First-principles data

| Compound | Space group | System | Functional | Result |
|---|---|---|---|---|
| Ta2CS | Amm2 | - | PBEsol | lattice parameter a 6.129 angstrom; unit-cell parameter b 9.443 angstrom; cell length c 5.893 angstrom; volumetric mass density 11.86 g/cc; average nearest-neighbour interatomic distance 2.176 angstrom |
| ZrNiSi2 | Pmn2_1 | - | SevenNet-0 (machine-learned potential) | volume 14.4 A^3/atom |
| ordered Ga1.5Al0.5O3 | Cm | [001] axis strained uniaxially by +2% | PBEsol | lattice parameter a 12.02 angstrom; unit-cell parameter b 3.007 angstrom; cell length c 5.890 angstrom; volumetric mass density 5.357 g/cc; average nearest-neighbour interatomic distance 1.860 angstrom; shortest Ga nearest-neighbour distance 1.838 angstrom |
| ordered Hf0.75Ti0.25N | P2_1/m | biaxially strained by -2.4% in the (100) plane | PBE | density of states N(E) averaged over approximately E_F ± 0.4 eV 0.314 states/eV per atom |